Calculations on Cd5S3SeTe (space group R3m) (at 2 GPa) with DFT-r2SCAN yield a lattice parameter a of 3.934 Å, a c of 48.73 Å, a mass density of 6.597 g/cm3, an average nearest-neighbor distance of 2.764 Å, a minimum first-shell coordination distance d_min of Cd of 2.721 Å and a longest Cd bond length in the first coordination shell of 2.970 Å.
Calculations on Ga3Na4Ge (space group Pmm2) with DFT-r2SCAN (remark: doubtful: it relaxed to a cell whose proportions differ from the given one's by over 8%) yield a volume of 26.3 Å³ per atom.
With DFT-r2SCAN, we obtain for AlIn2AsSb2 (space group F222) (on the lattice of In2AlPSb2) a density of states N(E) averaged over approximately EF ± 0.2 eV of 0.369 states/eV per atom.
With DFT-PBEsol, we obtain for SnMn2Ge (space group I4mm) (+1% biaxial strain in the (001) plane) a theoretical band gap of 0.00 eV.
With MACE-MPA-0 (machine-learned potential), we obtain for Al3Fe2 (space group I4/mmm) a volume of 12.2 Å³ per atom.
Calculations on AlIn4N4As (space group R3m) with MACE-MPA-0 (machine-learned potential) yield a volume of 16.9 Å³ per atom.
Calculations on Lu3O4I (space group P4/mmm) with DFT-PBEsol yield a C33 of 83.78 GPa, a C44 of 3.87 GPa and a ν_VRH of 0.334.
With DFT-HSE06, we obtain for CsTaCl3 (space group P63/mmc) (remark: doubtful: it includes the strain energy of another functional's geometry) a formation energy per atom of -1.29 eV atom⁻¹.
With DFT-PBEsol, we obtain for ZnYbSbF (space group P4/nmm) (on the lattice of EuZnSbF) a median of the energy distribution of optical transitions of 3.378 eV.
Calculations on InCuNi2 (space group Fm-3m) with DFT-HSE06 yield a density of states N(E) averaged over approximately EF ± 0.2 eV of 0.426 states/eV per atom and an average Fermi velocity of 7.117 10⁵ m/s.
Calculations on Cr2IrAsO8 (space group Cmmm) with DFT-PBEsol yield a formation energy per atom of -1.55 eV atom⁻¹.
With DFT-HSE06, we obtain for MgNiGe2 (space group Cmcm) a theoretical band gap of 0.00 eV.
With PET-OMat-S (machine-learned potential), we obtain for AgRu2Co (space group P4/mmm) a volume of 14.0 Å³ per atom.
Calculations on zirconium germanate (space group I-4m2) with rigid-ion Morse (force field) (remark: doubtful: it relaxed to a cell whose proportions differ from the given one's by over 8%) yield a C44 of 60.74 GPa, a ν_VRH of 0.331, a speed of sound (longitudinal, polycrystalline) of 7.997 km s⁻¹, a vt (polycrystal) of 4.020 km s⁻¹ and a θD from the mean sound velocity of 581.1 K.
Calculations on Cd3Mg3S4Se2 (space group P3m1) with DFT-PBEsol yield an effective mass of electrons of 0.17 m_0.
With MS-PBEl, we obtain for SrSe4 (space group C2/c) (remark: doubtful: it includes the strain energy of another functional's geometry) a formation energy per atom of -0.67 eV atom⁻¹.